| formula | space group | system | method | remark | Si-29 contact hyperfine constant [MHz] | ²⁹Si dipolar hyperfine coupling T (A∥ = a_iso + 2T) [MHz] |
|---|---|---|---|---|---|---|
| diamond cubic Si | Fd-3m | interstitial Ge, charge +1, spin 1/2, about C3v symmetry, nucleus: Si with 4 Si at 2.36 Å, 6.75 Å from the atom with the most spin | HSE06 | this charge is never the stable one; probably depends on the cell's size; the isotropic part lacks core polarization | -11.9 | -0.38 |